formula, system, functional, remark, NQCC C_Q for ¹⁷O [MHz]
amorphous phase of InGaZnO4 (3 K/ps quench), "O atom (bonded to 1 In, 2 Ga and 1 Zn; 3.70 Å from the defect) at an O vacancy (charge +2; the missing O was bonded to 3 In; nearest metals In at 1.9 Å, In at 2.3 Å, In at 2.3 Å, Ga at 3.0 Å and Ga at 3.5 Å)", LAK on r²SCAN geometries, such values missed their lab check; a learned potential made the glass, -1.66